{"compound": "monoclinic RhCuCsBr6", "space_group": "C2, monoclinic", "method": "r²SCAN+rVV10", "magnetic moment [μB per atom]": 0.1}
{"compound": "orthorhombic La6PN4", "space_group": "Cmcm, orthorhombic", "method": "HSE", "sizes of the largest moments within atomic spheres (La) [μB]": 0.11}
{"compound": "orthorhombic TiLiCsSe3", "space_group": "Cmcm, orthorhombic", "method": "HSE", "computed band gap [eV]": 1.7}
{"compound": "monoclinic Er2HoLi3Te6", "space_group": "C2/m, monoclinic", "method": "r²SCAN+rVV10", "volume [Å³ per atom]": 28}
{"compound": "orthorhombic Zn5MgLa", "space_group": "Pnma, orthorhombic", "method": "r²SCAN", "states at the Fermi level per eV per atom of its element (La 5d)": 1.21, "states at the Fermi level per eV per atom of its element (La 4f)": 0.11, "states at the Fermi level per eV per atom of its element (Zn 3d)": 0.010}
{"compound": "YCu2Zn4", "space_group": "I4/mmm", "method": "r²SCAN", "interband ε2 (3 eV)": 16, "interband ε2 (5 eV)": 6.4}
{"compound": "monoclinic GeVO2", "space_group": "C2/m, monoclinic", "method": "r²SCAN+U", "largest spin moment within a sphere [μB]": 1.48}
{"compound": "tetragonal CaK8Te6", "space_group": "I-42m, tetragonal", "method": "r²SCAN+rVV10", "wavelength (dip in reflectance) [nm]": 600, "reflectance (dip in reflectance) [%]": 10}
{"compound": "monoclinic C8H16N4O2", "space_group": "P2_1/c, monoclinic", "method": "r²SCAN+rVV10", "distance to the next valence band [eV]": 0.05}
{"compound": "monoclinic C6H6BFO2", "space_group": "P2_1/c, monoclinic", "method": "r²SCAN + spin-orbit coupling", "valence spin splitting [meV]": 0.00, "valence spin splitting coefficient α [eV Å]": 0.00, "conduction spin splitting [meV]": 0.00, "conduction spin splitting coefficient α [eV Å]": 0.00}
{"compound": "monoclinic Ga2Pt8Mn", "space_group": "C2/m, monoclinic", "method": "r²SCAN", "largest spin moment within a sphere [μB]": 4.05}
{"compound": "orthorhombic InSc5", "space_group": "Cmmm, orthorhombic", "method": "r²SCAN", "nearest neighbours (Sc–Sc) [Å]": 3.18, "nearest neighbours (Sc–In) [Å]": 3.20}